Simulation summary

hybrid DFT (HSE06) predicts that BiCd2O6Sc (space group #146) has a minimum optical phonon frequency ω_min at the Γ point (imaginary modes negative) of 91.28 cm-1.
DFT (PBEsol) predicts that CdS (space group #186) has a minimum optical phonon frequency ω_min at the Γ point (imaginary modes negative) of 20.37 cm-1.